{"formula": "O vacancy with added F near the interface of SiO₂ on Si₀.₇₅Ge₀.₂₅(001) strained to Si", "case": "0.3 Å from interface 1 on the Si₀.₇₅Ge₀.₂₅ side", "xc": "HISS", "remark": "one site in one model; the same calculation in HSE06 missed its lab check", "trap energy E_T − E_V for the +1/-1 transition, with respect to the Si₀.₇₅Ge₀.₂₅ valence band [eV]": 0.97}
{"formula": "cubic AsGa", "case": "silicon-oxygen pair (Si_As–O_As), charge -1, spin 1/2, about C1 symmetry, nucleus: Ga with 4 As at 2.45 to 2.46 Å, 4.05 Å from the atom with the most spin, the lower in isotropic coupling's size of 2 such", "xc": "PBEsol on HSE06 geometries", "remark": "this charge is never the stable one", "local spin population from Voronoi analysis [electrons]": 0.022}
{"formula": "alpha-Al2O3", "sg": "R-3c", "case": "F on O's site next to F on O's site, charge +1, spin 1/2, about C2 symmetry, nucleus: O with 4 Al at 1.86 to 1.99 Å, 1.99 Å from the atom with the most spin", "xc": "PBEsol on HSE06 geometries", "remark": "this charge is never the stable one", "¹⁷O isotropic hyperfine coupling constant [MHz]": -161, "uniaxial hyperfine constant b of the oxygen-17 nucleus (A∥ = a + 2b) [MHz]": -11.8, "nuclear quadrupole coupling constant of ¹⁷O [MHz]": 2.10, "local spin population from Voronoi analysis [electrons]": 0.095}
{"formula": "Mg at the coherent interface of Ir(111) with Ru(0001)", "case": "one solute atom per 0.77 nm², matched at 1:1 surface cells, rotated by 0°, Ru strained by 0.5% and 0.5%", "xc": "r²SCAN", "remark": "not checked against measurements; an idealized interface, with no sites tried inside the Ru; the conductor would break within itself first", "energy of segregation to the free ruthenium fracture surface from substitutional solution in bulk iridium (negative when exothermic) [eV]": 0.08}
{"formula": "diamond (C)", "case": "vacancy-beryllium pair (V_C–Be_C), net spin moment: 1 μB for charge +1, 0 μB for charge 0", "xc": "r²SCAN", "remark": "one charge would lose its carrier to a band", "configuration-coordinate difference ΔQ between the q = +1 and q = 0 equilibrium geometries [amu^½ Å]": 0.44, "maximum displacement of any atom between the q = +1 and q = 0 geometries [angstrom]": 0.06}
{"formula": "wurtzite AlN", "sg": "P63mc", "case": "Hf on Al's site next to interstitial H, charge 0, Cs symmetry, local vibrational mode: the highest of 3, mainly a stretch of Hf-H", "xc": "r²SCAN", "change in harmonic wavenumber upon deuteration at the defect's H site [cm⁻¹]": -542.2, "ratio of harmonic wavenumbers before and after replacing the H atom in the defect with deuterium": 1.403}
{"formula": "dissociation of adsorbed MoO₂I₂ into adsorbed MoO₂I and I on Mo(111)", "xc": "harmonic transition-state theory on optB88-vdW//rev-vdW-DF2", "remark": "the same calculation in rev-vdW-DF2 missed its lab check on barriers; a bond is so stretched that an adsorbate may be little more than its pieces; it probably has a faster way to split", "log10 of the rate constant of the forward reaction in s⁻¹ at 200 °C": 6.6, "log10 of the rate constant of the forward reaction in s⁻¹ at 300 °C": 7.6, "log10 of the rate constant of the forward reaction in s⁻¹ at 400 °C": 8.3}
{"formula": "Mo₃Si", "sg": "#223", "case": "aluminum diffusion by exchange with a vacancy, substitutional on the Mo site, paired with V_Mo", "xc": "PBEsol on r2SCAN geometries", "remark": "not checked against measurements; an upper bound; activation energies built on it missed their lab check", "barrier to long-range 3D migration [eV]": 2.51, "highest saddle-point energy for solute jumps, relative to the most stable solute–vacancy pair [eV]": 1.53}
{"formula": "InGaZnO4", "sg": "P2/m", "case": "Ga on Zn's site next to Li on Zn's site, Ga and Zn ordered in rows, charge +1, spin 1/2, about C1 symmetry, nucleus: O with 2 Ga at 1.85 to 2.12 Å and 2 Zn at 2.05 to 2.06 Å, 2.62 Å from the atom with the most spin", "xc": "r2SCAN on HSE06 geometries", "remark": "in a test radical the isotropic part was over 25% off the all-electron value", "¹⁷O isotropic hyperfine coupling constant [MHz]": -9.21, "uniaxial hyperfine constant b of the oxygen-17 nucleus (A∥ = a + 2b) [MHz]": -14.4}
{"formula": "hcp Ru (20-21)[1-210] symmetric tilt grain boundary containing In", "case": "lowest-energy site, one solute atom per 0.72 nm²", "xc": "r²SCAN", "distance from the In solute to the nearest Ru atom [angstrom]": 2.74, "Bader charge of the In solute [e]": 0.58, "In solute Voronoi volume [Å^3]": 15.7}
{"formula": "aminated m-HfO₂(001) with 3.8 bridging NH₂/nm² and 3.8 bridging OH/nm²", "case": "N atom (bonded to 2 C and Hf, and to Hf of the surface) of intact adsorbed Hf(NMe2)4, areal coverage of 0.95 per square nanometer", "xc": "HSE06 ΔSCF on r2SCAN+rVV10 geometries", "remark": "not checked against measurements; the surface is metastable, as it has a lower form; at best metastable, as a reacted form is lower", "N 1s core-level shift with respect to N bound to 2 C and Hf in gas-phase Hf(NMe2)4 [eV]": -1.11}
{"formula": "amorphous gallium-zinc oxide (1:1 Ga:Zn)", "case": "O atom (bonded to 2 Ga and 1 Zn; 2.76 Å from the defect) at an O vacancy holding one H (charge -1; as H on metal; the missing O was bonded to 1 Ga and 3 Zn; nearest metals Zn at 1.7 Å, Ga at 1.7 Å, Zn at 1.8 Å, Zn at 2.1 Å and Zn at 3.7 Å)", "xc": "r²SCAN", "remark": "not checked against measurements; a learned potential made the glass; it may ionize in a larger cell; metals trap two of the electrons; without the cell's charged background, about 0.2 eV higher per unit of positive charge; with the core hole its sign may differ", "O 1s XPS binding energy shift (initial-state approximation) referenced to the mean of all O sites in the defect-free film [eV]": 0.05, "initial-state O 1s core-level binding energy shift relative to the same atom in the defect-free structure [eV]": -0.13}
{"formula": "the aqueous cleavage of the Si-Ge bond of Si(OH)3-GeH3 (a cluster model of SiGe) by water (helped by NH3)", "case": "3 further explicit waters, etchant at 1 mol/L, associative path", "xc": "ωB97M-V/SMD//B3LYP-D4", "remark": "this method missed its lab check", "ΔE(INT3) from separated reactants, cleaved bond and new group on the center [kJ mol⁻¹]": -73.1, "ΔE_elec of hydrogen-transfer TS4 relative to infinitely separated reactants [kJ mol⁻¹]": -46.6, "E_elec(PC) rel. to isolated reactants [kJ mol⁻¹]": -137.6}
{"formula": "cubic O₃Y₂", "sg": "#206", "case": "vacancy-germanium pair (V_O–Ge_Y), charge 0, spin 1/2, on the Y site with 6 O at a mean 2.28 Å, about C1 symmetry, nucleus: Y with 5 O at 2.17 to 2.31 Å, 3.71 Å from the atom with the most spin", "xc": "HSE", "remark": "this charge is never the stable one", "local spin population from Voronoi analysis [electrons]": 0.089, "s-projected spin magnetization within the atom's PAW sphere [electrons]": 0.004, "site-projected net spin of p character (PAW sphere) [electrons]": 0.019, "d-projected spin magnetization within the atom's PAW sphere [electrons]": 0.018, "f component of the site's PAW-sphere spin magnetisation [electrons]": 0.001}
{"formula": "amorphous gallium-zinc oxide (1:2 Ga:Zn)", "case": "O atom (neighbours Zn at 1.97 Å (which has 4 O), Zn at 1.97 Å (4 O), Zn at 1.98 Å (4 O), Zn at 2.25 Å (4 O); 2.31 Å from the defect) at an O vacancy (charge 0; the missing O was bonded to 4 Zn; nearest metals Zn at 1.7 Å, Zn at 1.8 Å, Zn at 2.0 Å, Zn at 3.1 Å and Zn at 3.3 Å)", "xc": "r²SCAN", "remark": "not checked against measurements; a learned potential made the glass; with the core hole its sign may differ", "O 1s XPS binding energy shift (initial-state approximation) referenced to the mean of all O sites in the defect-free film [eV]": -0.24, "initial-state O 1s core-level binding energy shift relative to the same atom in the defect-free structure [eV]": 0.54}
{"formula": "α-Ga₂O₃", "case": "platinum interstitial defect", "xc": "HSE", "remark": "the guest may have taken a host atom's site", "shortest Pt–O separation, defect charge +4 [angstrom]": 1.95}
{"formula": "CH₂C(C)CH₂* → CH₂C(C)CH* + H* over the clean Al-terminated D023-ZrAl₃(110) surface", "xc": "optB88-vdW//rev-vdW-DF2", "remark": "the same calculation in rev-vdW-DF2 missed its lab check", "activation energy from the adsorbed reactant [eV]": 1.36}
{"formula": "bare AlSb(110)", "case": "neutral Zn atom on Al's site, periodic surface cell, 1.61 nm²", "xc": "r2SCAN+rVV10", "remark": "this method missed its lab check", "segregation energy from the sixth atomic layer to the top atomic layer, negative if favourable [eV]": -0.39, "segregation energy from the sixth atomic layer to the second atomic layer, negative if favourable [eV]": 0.03, "energy change on moving the atom from the sixth layer to the third layer [eV]": -0.03, "segregation energy from the sixth to the fourth atomic layer, negative if favourable [eV]": -0.01}
{"formula": "decomposition of chemisorbed or physisorbed CH₃C(C)C(C)CH₂ to surface-bound CH₂C(C)C(C)CH₂ and H on Al/Ru-terminated RuAl(110)", "xc": "RPBE//rev-vdW-DF2", "activation energy from the adsorbed reactant [eV]": 0.83}
{"formula": "cleavage of SiH₂I₂* into SiHI₂* + H* on a NiSi₂(111) slab terminated by Si and pre-covered by 5.2 CH₂CHCH₂ per nm²", "case": "cell cross-section 1.15 nm^2", "xc": "RPBE//rev-vdW-DF2", "remark": "the surface itself rearranges; the layer rearranges into a higher form than its reference, and a lower one may exist; the layer has a lower arrangement that the search missed; the search may have missed a lower arrangement of the layer; the barrier may be too low, as DFT didn't follow the whole path", "reverse activation barrier from the separately adsorbed products [eV]": 0.66}
{"formula": "the aqueous cleavage of the Si-N bond of Si(NHSiH3)3-NH2 (a cluster model of silicon nitride) by NH3", "case": "3 further explicit waters, etchant at 1 mol/L, associative path", "xc": "ωB97M-V/SMD//B3LYP-D4", "remark": "this method missed its lab check", "ΔE_elec of the adduct intermediate Int3 vs. separated reactants [kJ mol⁻¹]": -26.9, "E_elec rel. to isolated reactants (TS4, Si-N breaking) [kJ mol⁻¹]": -10.7, "E_elec(PC) rel. to isolated reactants [kJ mol⁻¹]": -70.0}
{"formula": "SnO₂ glass", "case": "one He atom, static, min.-energy site, 1 cell, d(center–nearest atom) = 2.7 Å in pristine glass, min. contact d(He···O) = 2.71 Å", "xc": "r2SCAN+rVV10", "remark": "a learned potential made the glass", "ω_harm of the guest (highest mode, fixed host) [cm⁻¹]": 230, "harmonic vibrational frequency of the guest's 2nd highest mode with the glass atoms frozen [cm⁻¹]": 100}
{"formula": "N occupying a lattice site of Si with additional H near the interface between a film of Si₂N₂O and its Si(001) substrate", "case": "3.9 Å from interface 1 on the Si side", "xc": "HSE", "remark": "one site in one model", "net spin moment, q = +2 [μ_B]": 0.00}
{"formula": "4H-SiC(000-1) with one H on each top C atom, after adsorbing 2.0 H per nm²", "case": "0.98 nm^2 surface supercell", "xc": "r2SCAN+rVV10", "remark": "a rebuilt layer, which a real surface needn't reach; from a provisional projection; on the hexagonally stacked one of this polytype's two terraces", "mean H-Si ICOHP for added H bonded to 1 Si [eV]": -6.47, "mean ICOBI per H–Si bond, added H with 1 Si neighbours": 0.90}